DFT results

Q: What does DFT (PBE) give for WTiO5 [Pmn21] ((100) plane strained biaxially by -1.5%)?
A: The lattice constant a is 3.846 Å, the lattice constant b is 3.860 Å, the lattice constant c is 12.50 Å, the density is 5.578 g/cm³, the mean distance to the nearest neighbour is 1.818 Å and the shortest distance from W to its first shell of neighbours is 1.781 Å.